Simulation summary

| Compound | Case | Functional | Remark | Direct NMP electron capture cross section, 300 K, charge state +1 [cm²] | Direct multiphonon hole capture cross-section at 300 K, charge state 0 [cm²] |
|---|---|---|---|---|---|
| gallium nitride | Fe-Ge pair (Fe_Ga–Ge_Ga), N↑ − N↓ equivalent to 5 μB at q = +1 and 4 μB at q = 0 | HISS + one-dimensional multiphonon theory with HSE06 coupling | other routes probably dominate; such values missed their lab check badly, and real capture can be far faster | 5.8e-20 | 1.3e-23 |